First-principles data

* gas-phase dissociative ionization e⁻ + La(NHMe)3 → La(NHMe)2 + NHMe⁺ (rearranged) + 2 e⁻: B2GP-PLYP-D3(BJ)//ωB97X-D3(BJ) (remark: not checked against measurements) E$_{th}$ (thermochemical, 0 K) 9.63 eV